First-principles data

The reaction Hf(MeCp)2Me(OMe) → Hf(MeCp)2(OMe)* + Me* (Hf(MeCp)2Me(OMe) = methoxo(methyl)bis(methylcyclopentadienyl)hafnium) at a full inhibitor layer of (dimethylamino)trimethylsilane (bound by SiMe3(NMe2) → SiC5H14N* + ½ H2; 1.9 per nm²) on bare Ru(0001) (1.57 nm² cell) was studied in optB88-vdW//r2SCAN+rVV10 (remark: not checked against measurements; from a constrained structure, not a true saddle; the inhibitors move aside, over an unknown barrier; the top may be a constrained point on the way into the layer), where its transition-state energy (relative to the separated reactants) equals 0.23 eV, its activation barrier (from the adsorbed state) equals 1.08 eV and its shift of the transition-state energy by the inhibitor (inhibited less uninhibited surface, each at its best site) equals 1.54 eV. A Mg substitutional on Hf (Mg_Hf) in HZO (space group Pc, no. 7) (ferroelectric orthorhombic phase with alternating (001) planes of Hf and Zr, q = -2) was studied in r2SCAN meta-GGA, where its Bader charge of Zr (mean over 2 atoms 3.4 Å from the defect's centre) equals 2.67 e, its Bader charge of Hf (one atom 3.5 Å from the defect's centre) equals 2.65 e, its Bader charge of Zr (one atom 3.5 Å from the defect's centre) equals 2.67 e, its Bader charge of O (one atom 3.6 Å from the defect's centre) equals -1.32 e, its Bader charge of Hf (one atom 3.6 Å from the defect's centre) equals 2.65 e and its Bader charge of Zr (one atom 3.6 Å from the defect's centre) equals 2.65 e. a neutral H atom interacting with a neutral B atom in vacuum (zero of energy at infinitely separated atoms, lowest electronic state obtained) was studied in scalar-relativistic ωB97M-V (remark: not checked against measurements), where its interaction energy (0.6 Å apart) equals 10.82 eV, its interaction energy (0.7 Å apart) equals 4.212 eV, its interaction energy (0.8 Å apart) equals 0.394 eV, its interaction energy (0.9 Å apart) equals -1.770 eV and its interaction energy (1 Å apart) equals -2.938 eV. Within rev-vdW-DF2//r2SCAN+rVV10, the reaction Si(nPr)Cl3 → SiC3H7Cl* + Cl* + Cl* (in which further bonds part too; Si(nPr)Cl3 = trichloro(propyl)silane) on bare tungsten(110) (surface cell area 1.13 nm²) (remark: not checked against measurements; other bonds change too) is found to have a reaction energy (from the separated reactants to the adsorbed products, with the surface annealed) of -3.59 eV.